| compound | system | functional | remark | σ<sub>ion</sub> (total, electron impact, 70 eV) [Å²] | σ<sub>ion</sub> (total, electron impact, 100 eV) [Å²] | σ<sub>ion</sub> (total, electron impact, 200 eV) [Å²] | σ<sub>ion</sub> (total, electron impact, 500 eV) [Å²] | σ<sub>ion</sub> (total, electron impact, 1000 eV) [Å²] |
|---|---|---|---|---|---|---|---|---|
| gaseous MoO2(NEt2) | name: (diethylamido)dioxomolybdenum | binary-encounter-Bethe (BEB) theory on Hartree-Fock orbitals with an ωB97M-V threshold | not checked against measurements; Hartree-Fock's electronic state may differ from DFT's | 18.1 | 18.2 | 15.0 | 9.12 | 5.60 |